Computed values

- Al3 Ga3 Sr4 in Amm2: DFT-HSE06 mean density of states in a window of roughly ±0.4 eV centred on E_F 0.474 states/eV per atom
- paramontroseite VO2 in Pnma, manganese substitutional on vanadium (Mn_V), 1 out of 8: DFT-PBEsol unit-cell edge length a 9.235 angstrom, b lattice parameter 2.823 angstrom, lattice parameter c 4.804 angstrom, avg. dopant–NN distance (6 neighbors) 1.918 angstrom, relative change in volume per atom 0.215 %
- B4 Ca1 Sc1 in P6/mmm: optB86b-vdW (remark: doubtful: it includes the strain energy of another functional's geometry) formation energy per atom -0.57 eV atom⁻¹
- Cu1 Ga1 La1 Pd1 in R3m: PET-OMat-S (machine-learned potential) elastic tensor component C44 19.51 GPa, isotropic Poisson ratio (VRH) 0.341, longitudinal acoustic velocity (polycrystalline average) 3.762 km/s, polycrystalline shear wave velocity 1.847 km/s, Debye temperature Θ_D from the average sound velocity 225.4 K
- Ag1 Co1 Zr4 in P4/mmm: DFT-HSE06 (remark: doubtful: it includes the strain energy of another functional's geometry) formation energy per atom -0.19 eV atom⁻¹
- Cl6 K2 Na1 U1 in Fm-3m: PBEsol+U (remark: doubtful) calculated electronic band gap 0.00 eV
- Fe3 Sn1 Ta2 in P63/mmc, neutral tantalum monovacancy (VTa), 36 atoms per supercell, pure elements as reference: rVV10 (remark: doubtful: it includes the strain energy of another functional's geometry) formation energy 2.21 eV
- Mo5 W3 in Im-3m, neutral carbon at an interstitial site (C_i), 32 atoms/cell: WC mean density of states in a window of roughly ±0.4 eV centred on E_F 0.624 states/eV per atom
- orthorhombic Np(001) surface, 8.3 Å thick film: DFT-HSE06 (remark: doubtful: it includes the strain energy of another functional's geometry) surface energy per unit area 2.21 J/m2
- Cu1 Fe2 In1 Se4 in I-42m, cadmium substitutional on indium (CdIn), 1 out of 4: PBEsol+DMFT largest lasting magnetic moment of any d shell in the paramagnetic regime 3.851 Bohr magnetons, maximum equal-time d-shell moment 3.888 Bohr magnetons
- ZrPd2Si2 in I4/mmm, neutral N interstitial, 25-atom cell: DFT-HSE06 mean density of states in a window of roughly ±0.4 eV centred on E_F 0.337 states/eV per atom
- Co1 Pt1 W1(110) surface in Imm2, 10.9 Å thick film: DFT-r2SCAN WF 5.18 eV
- Al2 As1 In1 P2 in P63mc, germanium substitutional on arsenic (GeAs), 1 out of 8: PET-OMat-S (machine-learned potential) substitution energy 1.09 eV
- Mo6 Se8 Y1 in R-3, neutral yttrium self-interstitial (Y_i), 30 atoms/cell: DFT-r2SCAN largest displacement magnitude among host-lattice atoms 0.565 angstrom
- orthorhombic IrSi(110) surface, 9.8 Å thick film: vdW-DF-cx (remark: doubtful: it includes the strain energy of another functional's geometry) surface energy per unit area 2.52 J/m2
- WMo3Se3Te5 in P1, neutral Se vacancy (site 3 of 3), 24-atom cell, from the pure elements: r2SCAN+rVV10 formation energy 3.51 eV
- N3 W1 Y1(001) surface in C2/c, 5.8 Å thick film: DFT-PBEsol E_vac − E_VBM 5.31 eV
- Zr4V3N7 in R3m, Sc substituting for Zr (site 2 of 4), 8.33% Sc: DFT-r2SCAN (remark: doubtful: the cells may differ in a second way, such as a distortion that only some of them made, so their differences needn't come from the stated change) mean density of states in a window of roughly ±0.4 eV centred on E_F 0.520 states/eV per atom
- Al5 Cr2 Hf1 in C2/m: r2SCAN+SOC mean density of states in a window of roughly ±0.4 eV centred on E_F 0.584 states/eV per atom
- Cu2 Fe1 Se4 Si1 in Fmm2: PBE0 calculated maximum gap around the Fermi energy 2.526 eV, calculated occupied-unoccupied gap 2.526 eV, largest local spin magnetic moment μ_spin 3.459 Bohr magnetons
- Ir1 Ru1 in I41/amd: DFT-PBEsol mean density of states in a window of roughly ±0.4 eV centred on E_F 0.931 states/eV per atom
- BaS3 in P21212, La substituting for Ba (10-fold site), 1 in 8: optPBE-vdW largest local spin magnetic moment μ_spin 0.069 Bohr magnetons
- Sc4PdCu2Ga in R-3m, (10-10) surface, 5.3 Å film: DFT-PBEsol surface energy per unit area 1.58 J/m2
- Ga1 In1 P2(010) surface in Pmc21, 13.9 Å thick film: GW (G0W0 from r2SCAN) calculated direct band gap 2.231 eV; vs expt.: bulk Ga0.5In0.5P (alloy, F-43m): band gap = 1.9 eV (298 K, direct, random alloy (disordered Ga/In))